Calculations on fluorine on the carbon site (next to 2 Ta and 4 Ti) in Ti4TaC5 [I4/m, #87] (1 in 15) with PBEsol yield a density of states within about 0.4 eV of the Fermi level of 0.256 states/eV per atom.

With HSE06, we obtain for Sc4RuPd3 [P4/mmm] a calculated band gap of 0.0 eV.

With SCAN+rVV10, we obtain for oxygen on the carbon site (next to 6 Hf) in Zr3Hf4C2N5 [I4mm, #107] (25% O) a density of states within about 0.4 eV of the Fermi level of 0.287 states/eV per atom.

With r2SCAN+rVV10, we obtain for the (010) surface of Ba2SrAg [Pnma] (11.1 Å film) a work function of 2.4 eV.

With LDA, we obtain for MgRuAs [Pnma] a density of states within about 0.4 eV of the Fermi level of 0.452 states/eV per atom.

With HSE12s, we obtain for AlMo2 [P-3m1, #164] a density of states within about 0.2 eV of the Fermi level of 0.386 states/eV per atom and a mean Fermi velocity of 7.250 10⁵ m/s.

Calculations on Hg6PbCdSe8 [Pm, #6] with HSE06 (remark: doubtful: it includes the strain energy of another functional's geometry) yield an energy of mixing from CdHg3Se4 and PbHg3Se4 in the Pmn21 structure of 3.202 meV/atom.

Calculations on a two-dimensional structure of Bi2Sb2S3Te3 with HSE12 yield an ionization energy of 5.4 eV.

Calculations on MgCdZn2TeSe3 [Pm] with PBEsol (remark: doubtful: the gap is so narrow that the bands may be inverted) yield a hole mass (harmonic mean over directions) of 0.229 m_e.

With BEEF-vdW, we obtain for hafnium on the lanthanum site (site 2 of 2) in RhIr2RuLa6 [R3, #146] (1 in 18) (remark: doubtful: it includes the strain energy of another functional's geometry) a substitution energy of 0.6 eV.

With AM05, we obtain for ZrLi2Na2S2O2 [C2/m, #12] (remark: doubtful: it includes the strain energy of another functional's geometry) an energy of formation of -1.8 eV/atom.

Calculations on Cu4Zn2SiGeS4Te4 [Amm2] with r²SCAN yield a density of 5.222 g/cm³, a mean distance to the nearest neighbour of 2.354 Å, a lattice constant a of 7.887 Å, a lattice constant b of 8.074 Å, a lattice constant c of 11.23 Å and a mean distance from Ge to its 4 nearest neighbours of 2.444 Å.

With PBEsol, we obtain for PbSn2SSe2 [I4/mmm] (remark: without LO-TO splitting) a top optical phonon of 138 cm-1.

With r²SCAN, we obtain for a neutral vacant cadmium site (site 4 of 5) in Cd8Se3Te5 [Cm, #8] (32-atom cell) (remark: doubtful: the moment doesn't fit the electron count, so bands are partly filled on this k-mesh) a net spin moment of the cell of 1.032 μB and a largest spin moment on one atom of 0.306 μB.

Calculations on In substituting for Sn in Ca5Sn2Sb [Fmmm] (1 in 8) with PBEsol yield a density of states within about 0.4 eV of the Fermi level of 0.414 states/eV per atom.

With TASK, we obtain for the (100) face of Hg3STe2 [I-4m2, #119] (8.9 Å film) an electron affinity of 4.2 eV.

Calculations on a neutral vacant phosphorus site (next to 3 Cu) in CuAuCa2P2 [P-6m2, #187] (24-atom cell, from the pure elements) with PBEsol yield a defect formation energy of 3.7 eV.

Calculations on the (100) face of ZnHg4Se4Te [Imm2, #44] (8.6 Å film) with r²SCAN yield an ionization energy of 5.5 eV.

Calculations on AgCuNaPS4 [I-4, #82] with BEEF-vdW yield a hole mass (harmonic mean over directions) of 0.962 m_e, a shear modulus (Hill average) of 13.34 GPa, a Young's modulus (Hill average) of 36.43 GPa, a highest zone-centre vibration of the computed cell of 484.9 cm⁻¹, a Poisson's ratio (Hill average) of 0.366 and a longitudinal speed of sound in a polycrystal of 4.282 km/s.

Calculations on a neutral Ti-on-Ta antisite in Ti2TaFe [P4/mmm] (32-atom cell) with r2SCAN+rVV10 yield a density of states within about 0.4 eV of the Fermi level of 0.791 states/eV per atom.

With r2SCAN+SOC, we obtain for the (110) surface of Zr5Rh4Cu [P4/mmm] (9.3 Å film) (remark: doubtful: it includes the strain energy of another functional's geometry) a surface energy of 1.5 J/m2.

Calculations on MnPd4Pt [C2/m] with PBEsol (remark: not the ground state) yield an energy of formation of -0.1 eV/atom.

Calculations on SnSrS2 [Cm, #8] with MS2 yield a calculated smallest direct gap of 0.524 eV.

Calculations on PtIr5W2 [Amm2, #38] with AM05 yield a density of states within about 0.4 eV of the Fermi level of 0.676 states/eV per atom.

Calculations on CdCu2SiS2Se2 [Fmm2, #42] with HISS yield a mean electron mass of 0.20 m_e.

With AM05, we obtain for palladium on the copper site in chalcopyrite CuBSe2 (25% Pd) (remark: doubtful) a net spin moment of the cell of 0.001 μB and a largest spin moment on one atom of 0.000 μB.

Calculations on the (010) face of InAg2Mg8 [Imm2, #44] (7.1 Å film) with WC yield a density of states within about 0.2 eV of the Fermi level of 0.366 states/eV per atom.

With rVV10, we obtain for a two-dimensional structure of Sn2CaO3 [Pnma, #62] (2 layers) an electron affinity of 3.2 eV.

Calculations on a neutral Au vacancy (8-fold site) in Au6Cu [P4/mmm] (28-atom cell) with PBEsol yield a density of states within about 0.4 eV of the Fermi level of 0.286 states/eV per atom.

With PET-OMAD-S (machine-learned potential), we obtain for RhIrLa2Mg4 [Amm2, #38] a bulk modulus of 60 GPa.

With PBEsol+DMFT, we obtain for Fe2NbTaB2 [Amm2, #38] a largest lasting moment of a d shell in the paramagnet of 1.792 μB and a largest instantaneous moment of a d shell of 2.327 μB.

Calculations on niobium on the tantalum site in Ta2Ti3C4 [C2/m, #12] (1 in 6) with HSEsol yield a density of states within about 0.4 eV of the Fermi level of 0.261 states/eV per atom.